Calculated properties

| Formula | Symmetry | Method | Remark | ΔH$_{mix}$ relative to SiO$_2$ (P6322) and SnO$_2$ (P6322) [meV atom⁻¹] |
|---|---|---|---|---|
| ordered Sn$_{0.75}$Si$_{0.25}$O$_2$ | P3 | SevenNet-0 (machine-learned potential) | doubtful: the cell and its end members may not have kept one structure | 3.894 |